[G0W0@ωB97X-D3(BJ)//ωB97X-D3(BJ)] gaseous GaCl2(NEt2), name: dichloro(diethylamido)gallium (remark: not checked against measurements): binding energy of occupied level 14, counted from the highest, with levels of like energy grouped = 16.3 eV, binding energy of occupied level 15, counted from the highest, with levels of like energy grouped = 17.1 eV, binding energy of occupied level 16, counted from the highest, with levels of like energy grouped = 19.3 eV, binding energy of occupied level 17, counted from the highest, with levels of like energy grouped = 21.1 eV, binding energy of occupied level 18, counted from the highest, with levels of like energy grouped = 23.1 eV, binding energy of occupied level 19, counted from the highest, with levels of like energy grouped = 24.5 eV
[G0W0@ωB97X-D3(BJ)//ωB97X-D3(BJ)] gaseous AlCl2(Me-amd), name: dichloro(N,N'-dimethylacetamidinato)aluminium (remark: not checked against measurements): binding energy of occupied level 14, counted from the highest, with levels of like energy grouped = 15.5 eV, binding energy of occupied level 15, counted from the highest, with levels of like energy grouped = 16.5 eV, binding energy of occupied level 16, counted from the highest, with levels of like energy grouped = 17.2 eV, binding energy of occupied level 17, counted from the highest, with levels of like energy grouped = 17.3 eV, binding energy of occupied level 18, counted from the highest, with levels of like energy grouped = 18.4 eV, binding energy of occupied level 19, counted from the highest, with levels of like energy grouped = 22.0 eV
[G0W0@ωB97X-D3(BJ)//ωB97X-D3(BJ)] gaseous Ga(NEtMe)3, name: tris(ethylmethylamido)gallium (remark: not checked against measurements): binding energy of occupied level 14, counted from the highest, with levels of like energy grouped = 15.4 eV, binding energy of occupied level 15, counted from the highest, with levels of like energy grouped = 15.9 eV, binding energy of occupied level 16, counted from the highest, with levels of like energy grouped = 16.7 eV, binding energy of occupied level 17, counted from the highest, with levels of like energy grouped = 19.0 eV, binding energy of occupied level 18, counted from the highest, with levels of like energy grouped = 19.5 eV, binding energy of occupied level 19, counted from the highest, with levels of like energy grouped = 21.4 eV
[G0W0@ωB97X-D3(BJ)//ωB97X-D3(BJ)] gaseous ZnCl(hmds), name: (bis(trimethylsilyl)amido)chlorozinc (remark: not checked against measurements): binding energy of occupied level 14, counted from the highest, with levels of like energy grouped = 15.1 eV, binding energy of occupied level 15, counted from the highest, with levels of like energy grouped = 16.3 eV, binding energy of occupied level 16, counted from the highest, with levels of like energy grouped = 17.7 eV, binding energy of occupied level 17, counted from the highest, with levels of like energy grouped = 17.8 eV, binding energy of occupied level 18, counted from the highest, with levels of like energy grouped = 22.1 eV, binding energy of occupied level 19, counted from the highest, with levels of like energy grouped = 22.7 eV
[G0W0@ωB97X-D3(BJ)//ωB97X-D3(BJ)] gaseous GaH3(OMe2), name: (dimethyl ether)trihydridogallium (remark: not checked against measurements): binding energy of occupied level 14, counted from the highest, with levels of like energy grouped = 33.3 eV
[G0W0@ωB97X-D3(BJ)//ωB97X-D3(BJ)] gaseous InBr3(OMe2), name: tribromo(dimethyl ether)indium (remark: not checked against measurements): binding energy of occupied level 14, counted from the highest, with levels of like energy grouped = 22.7 eV, binding energy of occupied level 15, counted from the highest, with levels of like energy grouped = 23.2 eV, binding energy of occupied level 16, counted from the highest, with levels of like energy grouped = 23.7 eV, binding energy of occupied level 17, counted from the highest, with levels of like energy grouped = 24.8 eV, binding energy of occupied level 18, counted from the highest, with levels of like energy grouped = 25.4 eV, binding energy of occupied level 19, counted from the highest, with levels of like energy grouped = 25.5 eV
[G0W0@ωB97X-D3(BJ)//ωB97X-D3(BJ)] gaseous InH2(NiPr2), name: (diisopropylamido)dihydridoindium (remark: not checked against measurements): binding energy of occupied level 14, counted from the highest, with levels of like energy grouped = 17.9 eV, binding energy of occupied level 15, counted from the highest, with levels of like energy grouped = 19.6 eV, binding energy of occupied level 16, counted from the highest, with levels of like energy grouped = 22.2 eV, binding energy of occupied level 17, counted from the highest, with levels of like energy grouped = 22.6 eV, binding energy of occupied level 18, counted from the highest, with levels of like energy grouped = 24.1 eV, binding energy of occupied level 19, counted from the highest, with levels of like energy grouped = 24.3 eV
[G0W0@ωB97X-D3(BJ)//ωB97X-D3(BJ)] gaseous SnMe(CF3), name: methyl(trifluoromethyl)tin (remark: not checked against measurements): binding energy of occupied level 14, counted from the highest, with levels of like energy grouped = 39.6 eV